Computed values

BaB6 (barium hexaboride) in No. 221, (100) surface plane, top layer Ba, then B and, on the other side, top layer B, then 4 B by r2SCAN meta-GGA → mean surface energy 2.19 J/m², mean tensile surface stress averaged over directions -0.5 N/m